Compound, Space group, Case, Method, Result, measured
rhombohedral BTO, -, "substitutional silicon impurity at the titanium site (Si(Ti)), 11.1% Si", HSE06, calculated largest gap near E_F 4.097 eV; calculated occupied-unoccupied gap 4.097 eV, BaTiO3 (P4mm): band gap 3.3 eV (n-type)
BaVF6, "R-3, #148", -, PBEsol+U, total magnetic moment per atom 0.12 Bohr magnetons per atom, -
CaLa2Pt2PdSn3 (0 1 0), "Amm2, #38", 13.1 Å film, PBEsol, E_surf 1.21 J/m^2, -
CsSnSb, P63mc, "(11-20) surface, 9.0 Å film", HSE12s, electron affinity 2.68 eV, -